First-principles data

crystal, symmetry, system, theory, remark, highest power factor normalised by the relaxation time at 300 K [×10¹⁰ W/(m K² s)], highest power factor normalised by the relaxation time at 600 K [×10¹⁰ W/(m K² s)], highest power factor normalised by the relaxation time at 900 K [×10¹⁰ W/(m K² s)]
rhombohedral Li2ZrTeO6, "R3, No. 146", holes, r²SCAN with spin–orbit coupling, -, 25, 35, 37
monoclinic Er(OH)2Cl, "P2_1/m, No. 11", mobile electrons, r²SCAN with spin–orbit coupling, -, 4.3, 12, 22
rhombohedral CsGeBr3, R3m, electrons, HSE06 with spin–orbit coupling, -, 10, 41, 84
double perovskite Ca2ScTaO6, -, mobile electrons, HSE06 with spin–orbit coupling, -, 16, 43, 68
post-perovskite MgGeO3, -, mobile electrons, HSE06 with spin–orbit coupling, -, 2.3, 6.5, 12
orthorhombic Sr3CaTe4, "Cmmm, No. 65", mobile electrons, HSE06 with spin–orbit coupling, -, 9.9, 28, 50
Sr2MgH6, P-3m1, electrons, HSE06 with spin–orbit coupling, -, 19, 53, 92
monoclinic Li2Nb4O11, "C2/m, No. 12", holes, r²SCAN with spin–orbit coupling, "The holes are so heavy that they may hop rather than move in bands, which the calculation assumes", 8.3, 11, 15